First-principles data

crystal & space group & method & remark & result \\
\hline
Cd1 Mg2 Pb1 Se6 Zn2 & Cm, monoclinic & GW (G0W0@r2SCAN) & - & calculated band gap 2.64 eV \\
VCu2 & Cmcm & WC & doubtful: it includes the strain energy of another functional's geometry & formation energy 0.17 eV/atom \\
ordered LaOBr₀.₅I₀.₅ & P4mm, tetragonal & MS1 & doubtful: it includes the strain energy of another functional's geometry & formation energy -3.08 eV/atom \\
Cu2 Ge1 Hg1 S2 Te2 & C2, monoclinic & r²SCAN & doubtful: so small a gap may close between the k-points & calculated band gap 0.06 eV \\